First-principles data

With r2SCAN+rVV10, we obtain for ClO2F (chloryl fluoride) in Cm a density ρ of 2.26 g cm⁻³, a ΔE vs. competing phases of 8 meV/atom and an atomisation energy per atom of 2.28 eV per atom. With r2SCAN+rVV10, we obtain for ordered PtTe1.5Se0.5 in P-3m1 a density ρ of 9.79 g cm⁻³, a ΔE vs. competing phases of 21 meV/atom, an atomisation energy per atom of 4.15 eV per atom and an electronic density of states at the Fermi level N(E_F) of 0.39 per eV per atom. Calculations on La2MnAlO6 (lanthanum manganese aluminum oxide) in Pmc2_1 with r2SCAN+U yield a density ρ of 6.57 g cm⁻³, a ΔE vs. competing phases of 13 meV/atom and an electronic density of states at the Fermi level N(E_F) of 0.04 per eV per atom. With r2SCAN+rVV10, we obtain for rocksalt thorium monoantimonide a density ρ of 9.18 g cm⁻³, a ΔE vs. competing phases of -46 meV/atom, an atomisation energy per atom of 5.70 eV per atom and an electronic density of states at the Fermi level N(E_F) of 0.73 per eV per atom. Calculations on BiIn2GaS6 in P21/m with r2SCAN+rVV10 yield a density ρ of 4.99 g cm⁻³, a ΔE vs. competing phases of -3 meV/atom and an atomisation energy per atom of 3.65 eV per atom. Calculations on scheelite-type rubidium perrhenate with r2SCAN+rVV10 yield a density ρ of 5.15 g cm⁻³ and an atomisation energy per atom of 5.43 eV per atom. In experiments on RbReO4 (I41/a), the density is 4.99 g/cm³ (H0_4). Calculations on Li3BO3 (lithium orthoborate) in Cc with r2SCAN meta-GGA yield a density ρ of 2.13 g cm⁻³, a ΔE vs. competing phases of 42 meV/atom and an atomisation energy per atom of 5.16 eV per atom. Calculations on GaAg2BS4 in I-4 with r2SCAN meta-GGA yield a density ρ of 4.69 g cm⁻³, a ΔE vs. competing phases of 20 meV/atom and an atomisation energy per atom of 3.81 eV per atom.